Calculated properties

## lithium metavanadate (LiVO$_3$) (C2/c)
SCAN results
remark: doubtful: it includes the strain energy of another functional's geometry
ΔE$_f$: -2.6 eV per atom

## ordered Ba$_{1.5}$Sr$_{0.5}$S$_3$ (Imm2)
PET-OMat-S+D3(BJ) (machine-learned potential) results
V/N: 27 Å³/atom

## TaVC$_2$ (R$\bar{3}$m), zirconium incorporated on the tantalum sublattice, 1 in 7
r2SCAN meta-GGA results
substitution energy: -0.3 eV

## InGaAlN3 (P21)
DFT (PBEsol) results
V/N: 12 Å³/atom

## elemental phosphorus (P) (Cmce), substitutional arsenic impurity, 1 in 24
PBE+D3(BJ) results
substitution energy: 0.2 eV

## CuPt-ordered In$_{0.5}$Ga$_{0.5}$Sb (R3m)
DFT (PBE) results
remark: doubtful: it includes the strain energy of another functional's geometry
ΔE$_f$: -0.1 eV per atom

## MgZn$_2$O$_3$ (P3m1), neutral magnesium interstitial, under +0.75% of biaxial strain in the (0001) plane ({111} on the underlying cubic axes), 24-atom cell, from the pure elements
DFT (PBE) results
defect formation enthalpy ΔH$_f$: 1.7 eV

## CuGaSSe (Cc)
SevenNet-l3i5 (machine-learned potential) results
frequency of the lowest Γ-point optical mode (negative values denote imaginary frequencies): 65.47 cm⁻¹